First-principles data

GeTe3I2 (space group P-3m1)
functional: rev-vdW-DF2
magnetization M: 0.00 μ_B/atom